Simulation summary

PBEsol predicts that Sn₂P₂IBr in Cm has a mean nearest-neighbor distance d_NN(I) of 2.929 Å and a mean nearest-neighbor distance d_NN(Br) of 2.839 Å.
revPBE+D3(BJ) predicts that Ga₃Te₂Se in C2/m (remark: doubtful: it includes the strain energy of another functional's geometry) has a ΔH_f of -0.4 eV atom⁻¹.
r2SCAN predicts that pyrite-type PtSb2 in Pa-3 has a density of states within about 0.4 eV of the Fermi energy of 0.136 states/eV per atom.
PBEsol predicts that In-site Hg (site 4 of 4) in In₂GaP₂As in P3m1 (site fraction 1/12) (remark: doubtful) has a substitutional energy of 1.2 eV.
PBEsol gives a neutral O interstitial in A15 Mo3Si in Pm-3n (32-atom cell) a density of states within about 0.4 eV of the Fermi energy of 0.471 states/eV per atom.
PBEsol predicts that InGa₂Al₃P₆ in Cm has a Vickers hardness H_V from an empirical formula of 6.812 GPa, a polycrystalline longitudinal sound velocity of 6.461 km s⁻¹, a transverse wave speed c_T in a polycrystalline solid of 3.631 km s⁻¹ and a θ_D from elastic constants of 435.5 K.
PW91 predicts that Fe₃Si(1 1 0) surface in Fm3̄m (film 7.9 angstroms in thickness) has a density of states within about 0.2 eV of the Fermi energy of 0.929 states/eV per atom, a spin polarisation in the vicinity of the Fermi level of -34.08 % and a max. atomic spin moment m_s of 2.634 Bohr magnetons.
r2SCAN predicts that TiGeSi(0 0 1) surface in C2/c (film 8.7 angstroms in thickness) has an E_surf of 1.8 J m⁻².
PBEsol predicts that fluorite-type CoSi₂(1 1 1) surface in Fm3̄m (film 15.3 angstroms in thickness) has a WF of 5.1 eV. When CoSi2 (Fm-3m) is measured, the work function is 4.4 eV (approximate mid-value of reported values).
PBE+D3(BJ) gives trigonal Te(0001) surface (film 6.0 angstroms in thickness) an ionization potential of 5.3 eV. In the lab, Te (P3121) shows an ionisation energy of 4.9 eV (photoemission threshold).
PBE gives the neutral Te vacancy in Zn₂SeTe in P3m1 (36-atom supercell, referenced to the pure elements) (remark: doubtful: it includes the strain energy of another functional's geometry) a defect formation energy of 2.1 eV.
LDA gives the (100) surface of GeSi3 in C2/m (6.3 Å film, hydrogen-capped) a computed E_g^dir of 1.313 eV.